Ru2Al3 [I4/mmm, #139] (stoichiometric crystal) was studied in PBEsol + transition-state theory with r²SCAN vibrations (remark: the same calculation in r2SCAN missed its lab check on diffusion in compounds; uses lower magnetic states in which it wasn't relaxed; a lower path may exist), where its Arrhenius activation energy at 300 °C of the net-transport (not tracer) diffusivity of whole formula units (in the basal plane) equals 4.50 eV, its log10 of the net-transport (not tracer) diffusivity of whole formula units in cm²/s at 100 °C (in the basal plane) equals -61.1, its log10 of the net-transport (not tracer) diffusivity of whole formula units in cm²/s at 300 °C (in the basal plane) equals -39.9 and its log10 of the net-transport (not tracer) diffusivity of whole formula units in cm²/s at 400 °C (in the basal plane) equals -34.1.
Within r²SCAN + transition-state theory with r²SCAN vibrations, TiSi2 [Cmcm, #63] (stoichiometric crystal) (remark: this method missed its lab check on diffusion in compounds; leaves out a mechanism that could be faster; a lower path may exist) is found to have a Arrhenius activation energy at 300 °C of the net-transport (not tracer) diffusivity of whole formula units (along c) of 4.22 eV, a log10 of the net-transport (not tracer) diffusivity of whole formula units in cm²/s at 100 °C (along c) of -55.8, a log10 of the net-transport (not tracer) diffusivity of whole formula units in cm²/s at 300 °C (along c) of -35.9, a log10 of the net-transport (not tracer) diffusivity of whole formula units in cm²/s at 400 °C (along c) of -30.4, a prefactor of the net-transport (not tracer) diffusivity of whole formula units (along c) of 20 cm²/s and an activation volume of the net-transport (not tracer) diffusivity of whole formula units (along c) of 1.58 atomic volumes.